When BiY$_2$FeO$_6$ in R3 is calculated with TASK (remark: not the ground state), the magnetic moment is 0.5 μB per atom.
When Mo2FePt9 in P4/mmm is calculated with BLYP (remark: doubtful), the magnetic moment is 0.2 μB per atom.
We ran HSE on BaCe$_2$O$_4$ in Cmcm and found that its magnetic moment is 0.3 μB per atom.
When chromium sesquiselenide (Cr$_2$Se$_3$) in P$\bar{3}$1c (ε$_{biax}$ = +3% in the (0001) plane) is calculated with r²SCAN, the magnetic moment is 1.2 μB per atom.
We ran HSEsol on Rb₃MnH₆ in Fm3̄m, no. 225 and found that its magnetic moment is 0.2 μB per atom.
When MnOsSi$_2$ in P2$_1$ is calculated with r²SCAN, the magnetic moment is 0.7 μB per atom.
When Ir2CoZn in C2/m (spins 120° spiral) is calculated with BLYP, the magnetic moment is 0.0 μB per atom.
We ran HSE on Mn$_2$NiGaN in P4/mmm and found that its magnetic moment is 1.3 μB per atom.